Computed values

According to r²SCAN, ZrN in Fm-3m (on the lattice of TiN) has a density of states within about 0.2 eV of the Fermi level of 0.253 states/eV per atom and a mean Fermi velocity of 12.48 10⁵ m/s.

According to PET-OMat-S (machine-learned potential), InGa2As2Sb in Imm2, orthorhombic (remark: without LO-TO splitting) has a top optical phonon of 240 cm⁻¹.

According to HSE06@PBE, CaCdS2O8 in Amm2, orthorhombic (under uniaxial strain of +2.4% in the [100] direction) has a theoretical band gap of 5.35 eV.

According to GGA-PBE, ordered Sn0.2Ge0.1Si0.7 in Cm, monoclinic (-2% isotropic strain within the (010) plane) has a longest distance from Si to its first shell of neighbours of 2.585 Å and a strain normal to the (010) plane of 1.088 %.